Crystal  Symmetry  System  Method  Remark  Result
Cl occupying the oxygen site in amorphous 1:1:2 In-Ga-Zn oxide  -  fourfold oxygen site, bonds of 1.93, 2.01 and 2.11 Å to Zn and 2.08 Å to In before defect formation  hybrid DFT (HSE06)  a learned potential made the glass; not checked against measurements; one site in one model; the ion has left its site, so it's more like an interstitial near a neutral vacancy  transition level (1+/1-) below Ec -0.30 eV
gas-phase reaction TiI(OMe)3 → TiI(OMe)2 + OMe  -  -  ωB97M-V//PBE0-D3(BJ) in PySCF  not checked against measurements; unsure, as CCSD(T) disagrees  ΔH_diss(298 K) of the bond 363.5 kJ mol⁻¹
O_N (inner site) in free-standing monolayer MoSi2N4  -  -  rev-vdW-DF2  -  ground-state charge for electron chemical potential at midgap 1 e
a free-standing (100) film of 10 cation layers cut from tetragonal (P42/nmc) Hf0.5Zr0.5O2  -  indexed on a 3.6 × 3.6 × 5.2 Å cell, Hf and Zr in alternate planes, bare  r²SCAN+rVV10  not checked against measurements; it may have no barrier to the lower form; only metastable  effective coordination number (ECN) in cation layer 1 from the surface, top and bottom averaged 5.5; effective coordination number (ECN) in cation layer 2 from the surface, top and bottom averaged 6.4; effective coordination number (ECN) in cation layer 3 from the surface, top and bottom averaged 7.1; effective coordination number (ECN) in cation layer 4 from the surface, top and bottom averaged 6.7; effective coordination number (ECN) in cation layer 5 from the surface, top and bottom averaged 6.9
a-SiO2 slab with 4.1 surface OH per nm²  -  reaction [C2H3O2]* + Ru(tmm)(CO)3 → [C2H3O2]Ru(tmm)(CO)2* + CO (Ru(tmm)(CO)3 = tricarbonyl(trimethylenemethane)ruthenium) at a full inhibitor layer of acetic acid (bound by AcOH + OH* → C2H3O2* + H2O; 3.4 per nm²), less one molecule per cell,, surface cell area 1.45 nm², p = 10 Pa  transition-state theory on ωB97M-V//r²SCAN+rVV10  not checked against measurements; an unconfirmed saddle; one patch of a glass that a learned potential made; the slab has a lower form; with estimated vibrations  lg(r_net / s⁻¹) per site, competing pathways excluded, T = 150 °C -15.2; lg(r_net / s⁻¹) per site, competing pathways excluded, T = 250 °C -12.5; lg(r_net / s⁻¹) per site, competing pathways excluded, T = 350 °C -10.7
amorphous In-Ga-Zn oxide (In:Ga:Zn = 1:2:1)  -  O atom (bonded to 1 In and 2 Ga at 1.82 to 2.24 Å), defect-free, quenched sample 4  HSE06 on r²SCAN geometries  such values missed their lab check; a learned potential made the glass  ¹⁷O quadrupole coupling constant (C_Q) 5.81 MHz
RhAl  Pm-3m  interstitial F (F_i) diffusion  r²SCAN + harmonic transition-state theory  not checked against measurements; most of the impurity would be trapped at vacancies, so a measured diffusivity would be lower  log10 diffusivity (m²/s, T = 100 °C) -15.0; log10 diffusivity (m²/s, T = 400 °C) -11.2; log10 diffusivity (m²/s, T = 800 °C) -9.4; diffusion Ea (local Arrhenius slope, 400 °C) 0.63 eV; log₁₀ of the diffusivity prefactor in m²/s at 400 °C -6.5
hydroxylated bixbyite Y2O3(111) surface with 3.1 bridging OH groups per nm²  -  surface Y atom (bonded to 6 O; 1.6 Å below the surface's top heavy atom; one of 13 alike)  r²SCAN ΔSCF on r²SCAN+rVV10 geometries  its lab check passed, but had no case like this; less sure for a transition metal in a compound  Y 3d5/2 binding energy shift relative to the substrate peak 0.40 eV; initial-state Y 3d5/2 chemical shift referenced to the substrate signal 0.40 eV; final-state term of ΔEB(Y 3d5/2) relative to the substrate peak 0.00 eV
cubic Sc2O3  Ia-3  F on O's site, in the growth that favours it most, with chemical potentials relative to the elements of -5.81 eV for F and -6.43 eV for O  r²SCAN with HSE06 band edges  not checked against measurements  energy of formation for net charge +1 with the electron chemical potential at the VBM -4.42 eV; energy of formation for net charge -1 with the electron chemical potential at the VBM 6.10 eV; formation energy (EF = Eg/2) -1.57 eV
alpha-Al2O3  R-3c  C on Al's site, charge 0, spin 1/2, about C3 symmetry, nucleus: O with 1 C at 1.40 Å and 3 Al at 1.95 to 2.19 Å, 1.4 Å from the atom with the most spin, mean of 3 alike  hybrid DFT (HSE06)  -  isotropic hyperfine interaction with the oxygen-17 nucleus -34.3 MHz; uniaxial hyperfine constant b of the oxygen-17 nucleus (A∥ = a + 2b) -11.8 MHz; ¹⁷O quadrupole coupling constant -9.26 MHz; quadrupolar asymmetry parameter ηQ 0.23; net unpaired spin inside the atomic Voronoi polyhedron 0.060 electrons; PAW-sphere s spin population of the atom 0.003 electrons
the reaction CH3CH2CH3* → CH3CH2CH2* + H* on Si-terminated NiSi2(111)  -  -  optB88-vdW//rev-vdW-DF2  not checked against measurements  ΔE of reaction with adsorbates at infinite separation -0.37 eV
MoC  P-6m2  Cu diffusion by exchange with a vacancy, substitutional on the Mo site, paired with V_Mo  DFT (r2SCAN)  this method missed its lab check  extrinsic diffusion activation energy (fixed vacancy concentration) 2.13 eV